Simulation summary

Calculations on NaYMgF6 [P3] with HSE06 yield a theoretical band gap of 9.64 eV.
With r²SCAN+U, we obtain for Cs1 Fe1 O6 Si2 [P1] a largest atomic magnetic moment of 3.76 Bohr magnetons, a saturation magnetization of 0.00 T and an E(lowest non-FM order) − E(FM) of -110.3 meV per magnetic atom.